We ran MS0 on a (100) slab of AuAsTe (C2/m, No. 12) (11.8 Å film) (remark: doubtful: it includes the strain energy of another functional's geometry) and found that its surface energy is 0.27 J/m2.

We ran HSEsol on neutral interstitial S in RbHS (Cmcm, No. 63) (24-atom cell) and found that its theoretical widest gap near the Fermi level is 3.696 eV and its theoretical gap between filled and empty levels is 3.696 eV.

We ran DFT-PBEsol on a (111) slab of W-Ir compound WIr3 (Pm-3m, No. 221) (6.7 Å film) and found that its work function is 5.45 eV.

We ran r²SCAN+rVV10 on the neutral Ba vacancy in Ba-Pd-Al compound BaPd2Al (R-3m, No. 166) (52-atom cell, from the pure elements) (remark: doubtful: it includes the strain energy of another functional's geometry) and found that its formation energy is 3.31 eV.

When the neutral Ti vacancy (site 1 of 4) in Ti8CN3 (P-4m2, No. 115) (24-atom cell) is calculated with DFT-r2SCAN, the density of states within about 0.4 eV of the Fermi level is 0.588 states/eV per atom.

When the neutral Sc vacancy (8-fold site) in scandium zinc silicide (Sc6Zn5Si) (Cmmm, No. 65) (36-atom cell, from the pure elements) is calculated with BEEF-vdW (remark: doubtful: it includes the strain energy of another functional's geometry), the formation energy is 1.87 eV.

When the (110) surface of ScCoCuIn (F-43m) (4.4 Å film) is calculated with DFT-HSE06 (remark: doubtful: it includes the strain energy of another functional's geometry), the surface energy is 1.69 J/m2.

When a (010) slab of AlGa3As2Sb2 (Cm, No. 8) (8.4 Å film) is calculated with DFT-PBEsol, the theoretical band gap is 0.76 eV.

When neutral Al on the Cu site in V-Cu-Al compound V2CuAl (P4/mmm, No. 123) (32-atom cell) is calculated with HSEsol, the density of states within about 0.4 eV of the Fermi level is 0.539 states/eV per atom.

We ran DFT-HSE06 on a (010) slab of Ga2InN2As (Imm2, No. 44) (7.3 Å film) and found that its density of states within about 0.2 eV of the Fermi level is 0.095 states/eV per atom.

When Bi substituting for As in Cu3AsS4 (P-43m) (1 in 4) is calculated with r²SCAN+D4, the density of states within about 0.4 eV of the Fermi level is 0.426 states/eV per atom.

When ruthenium zinc gallium germanide (Ru4Zn2GaGe) (P4/mmm, No. 123) is calculated with r²SCAN+SOC, the density of states within about 0.4 eV of the Fermi level is 0.968 states/eV per atom.

We ran r²SCAN+rVV10 on Al at the Ge position in Ni2FeGeO6 (R3, No. 146) (1 in 4) (remark: doubtful: the cells may differ in a second way, such as a distortion that only some of them made, so their differences needn't come from the stated change) and found that its density of states within about 0.4 eV of the Fermi level is 0.204 states/eV per atom.

We ran HISS+SOC on a (010) slab of Ta-Al compound Ta3Al (Cmcm, No. 63) (9.5 Å film) and found that its density of states within about 0.2 eV of the Fermi level is 0.534 states/eV per atom.

When a (110) slab of Rh-Bi compound RhBi4 (P4/nbm, No. 125) (19.9 Å film) is calculated with rev-vdW-DF2, the work function is 4.14 eV.

We ran DFT-PBEsol on As at the Pb position in Yb-Au-Pb compound Yb2Au2Pb (P4/mbm, No. 127) (1 in 6) (remark: doubtful: the average over energy may be far from the value at the Fermi level itself, and can even change the other way) and found that its density of states within about 0.4 eV of the Fermi level is 4.883 states/eV per atom.

When Al4Co4NbTaTi2 (Cm, No. 8) is calculated with MS0 (remark: doubtful: it includes the strain energy of another functional's geometry), the formation energy is -0.36 eV/atom.

When As at the vanadium position in alpha-V2O5 (Pmmn, No. 59) (6.25% As) is calculated with DFT-r2SCAN, the lattice constant a is 3.542 Å, the lattice constant b is 11.47 Å, the lattice constant c is 4.372 Å, the mean distance from the doped site to its 5 nearest neighbours is 1.795 Å and the change in volume per atom is -0.406 %.

We ran DFT-HSE06 on potassium silver gold arsenide (K3Ag2AuAs2) (C2/m, No. 12) and found that its elastic Debye temperature is 157.0 K.

When Sc6Y6ON11 (P-1, No. 2) (close pair) is calculated with DFT-HSE06 (remark: doubtful: it includes the strain energy of another functional's geometry), the interaction energy of the pair (negative for attraction) is 0.309 eV.

When the Nb-Ru-In compound Nb2Ru3In (P4/mmm, No. 123) is calculated with DFT-PBEsol, the density of states within about 0.2 eV of the Fermi level is 0.787 states/eV per atom.

When the Ta-Nb-W-Mo compound Ta2NbW2Mo (I4mm, No. 107) is calculated with DFT-PBEsol, the volume is 16.4 Å³/atom.

We ran DFT-HSE06 on a neutral Al vacancy (site 1 of 2) in Nb12Al3Sn (Pmmm) (32-atom cell) and found that its density of states within about 0.4 eV of the Fermi level is 0.911 states/eV per atom.

When a (11-20) slab of Sr-Mg-Pd compound SrMgPd2 (R-3m, No. 166) (9.0 Å film) is calculated with DFT-r2SCAN, the work function is 3.44 eV.

We ran DFT-PBEsol on P at the S position in yttrium indium sulfide (Y3InS) (Cmcm, No. 63) (1 in 6) and found that its density of states within about 0.4 eV of the Fermi level is 0.739 states/eV per atom.

We ran DFT-HSE06 on a (001) slab of Ta-Ir compound TaIr (Pmma, No. 51) (4.8 Å film) and found that its density of states within about 0.4 eV of the Fermi level is 0.535 states/eV per atom.

We ran TM on Pb at the Ca position in calcium tin oxide (Ca2SnO4) (Pbam, No. 55) (1 in 8) (remark: doubtful: it includes the strain energy of another functional's geometry) and found that its substitution energy is 4.47 eV.

When In at the Cd position (site 4 of 7) in Cd7S6Se (P1, No. 1) (1 in 14) is calculated with DFT (LDA) (remark: doubtful: it includes the strain energy of another functional's geometry), the substitution energy is 0.73 eV.

We ran GAM on the neutral Ge vacancy in iron cobalt germanide (Fe2Co3Ge) (P-3m1, No. 164) (36-atom cell, from the pure elements) (remark: doubtful: it includes the strain energy of another functional's geometry) and found that its formation energy is 3.99 eV.

When a (110) film of Sr2Cu (about 8 Å thick, with Mg for the outermost Cu) is calculated with DFT-HSE06, the work function is 2.95 eV.

We ran DFT (LDA) on Cd at the Sc position (site 2 of 2) in BiSc2SbTe6 (P1, No. 1) (1 in 6) (remark: doubtful: it includes the strain energy of another functional's geometry) and found that its substitution energy is 3.11 eV.

We ran vdW-DF2 on the neutral Pt vacancy in Pt-Ag compound Pt3Ag5 (R-3m, No. 166) (32-atom cell, Pt-rich) (remark: doubtful: it includes the strain energy of another functional's geometry) and found that its formation energy is 0.31 eV.